Simulation summary

With r2SCAN, we obtain for monoclinic GeO<sub>2</sub> a first-neighbor distance r(Ge–O) of 1.86 Å.
Calculations on Rh<sub>3</sub>Cs<sub>2</sub>O<sub>6</sub> (C2/m) with r2SCAN yield a first-neighbor distance r(Rh–O) of 2.05 Å and a first-neighbor distance r(Cs–O) of 2.96 Å.
With r²SCAN+rVV10, we obtain for C30H24CoN8O10 (P-1) a nearest-neighbour C–C distance of 1.36 Å and a first-neighbor distance r(Co–O) of 1.90 Å.
Calculations on BiCoS (P213) with r2SCAN yield a first-neighbor distance r(Co–S) of 2.34 Å and a first-neighbor distance r(Bi–Co) of 2.61 Å.
Calculations on NiFe<sub>3</sub>Mo<sub>2</sub> (P6<sub>3</sub>/mmc) with r2SCAN yield a nearest-neighbour Fe–Fe distance of 2.31 Å, a first-neighbor distance r(Fe–Ni) of 2.41 Å and a first-neighbor distance r(Mo–Ni) of 2.75 Å.
With r²SCAN+rVV10, we obtain for C<sub>4</sub>H<sub>4</sub>N<sub>2</sub>S<sub>2</sub> (P2<sub>1</sub>/c) a first-neighbor distance r(H–N) of 1.03 Å, a first-neighbor distance r(C–H) of 1.08 Å, a first-neighbor distance r(C–N) of 1.36 Å and a first-neighbor distance r(C–S) of 1.67 Å.
Calculations on ZnRh<sub>3</sub>CaSi (P-6m2) with r2SCAN yield a first-neighbor distance r(Rh–Si) of 2.40 Å, a first-neighbor distance r(Rh–Zn) of 2.46 Å and a first-neighbor distance r(Ca–Zn) of 3.26 Å.
Calculations on Ga<sub>3</sub>Au<sub>4</sub>La<sub>2</sub>Ge (P-4m2) with r2SCAN yield a first-neighbor distance r(Au–Ga) of 2.52 Å, a first-neighbor distance r(Au–Ge) of 2.61 Å and a first-neighbor distance r(La–Au) of 3.41 Å.
Calculations on Mg2AgZn2 (C2/c) with r2SCAN yield a nearest-neighbour Zn–Zn distance of 2.59 Å, a first-neighbor distance r(Ag–Zn) of 2.66 Å and a first-neighbor distance r(Mg–Zn) of 2.80 Å.
Calculations on Au<sub>8</sub>Cu<sub>2</sub>Ge (Immm) with r2SCAN yield a first-neighbor distance r(Cu–Au) of 2.67 Å and a first-neighbor distance r(Au–Ge) of 2.69 Å.
Calculations on VOF2 (P1) with r²SCAN+U yield a first-neighbor distance r(V–O) of 1.63 Å and a first-neighbor distance r(V–F) of 1.85 Å.
Calculations on C<sub>20</sub>H<sub>40</sub>Ag<sub>2</sub>N<sub>2</sub>O<sub>6</sub>S<sub>8</sub> (P-1) with r²SCAN+rVV10 yield a first-neighbor distance r(C–H) of 1.09 Å, a first-neighbor distance r(O–N) of 1.25 Å, a first-neighbor distance r(C–S) of 1.81 Å and a first-neighbor distance r(Ag–S) of 2.49 Å.